Simulation summary

r²SCAN+U gives As4 Co3 Mg3 O16(100) (No. 14) an adsorption energy of H on an anion of 0.22 eV. r2SCAN predicts that Mn2 O6 Zr1(310) (No. 60) (on: anion) has an adsorption energy of H on an anion of -1.64 eV. r²SCAN+U gives ordered W0.5Mo0.5O3(001) (No. 14) (on: anion) an adsorption energy of H on an anion of -0.89 eV. r2SCAN gives α-disodium molybdate(100) (on: anion) an adsorption energy of H on an anion of 0.93 eV. r²SCAN+U predicts that the (100) surface of CrTi23O48 (Pmmm) has an adsorption energy of H on an anion of -1.91 eV. r²SCAN+U predicts that Fe5 Mg1 O9(1-21) (No. 2) (on: anion) has an adsorption energy of H on an anion of -2.00 eV. r²SCAN+U predicts that Ca4 La1 O13 V3(011) (No. 11) (on: anion) has an adsorption energy of H on an anion of -0.41 eV. r²SCAN+U gives Na15 O20 W4(010) (No. 2) (on: anion) an adsorption energy of H on an anion of -2.72 eV.